Formula, Symmetry, Theory, Result, experiment
gupeiite (Fe3Si), -, HSE06 hybrid DFT, density of states within about 0.2 eV of the Fermi level 0.654 states/eV per atom; spin polarisation near the Fermi level -65.52 %; largest spin moment on one atom 2.937 μB, "ordered moment 2.15 μB (Cu2MnAl type, for Fe, Fe II site)"
In2AlNAs2, P-3m1, WC, density of states within about 0.2 eV of the Fermi level 0.353 states/eV per atom, -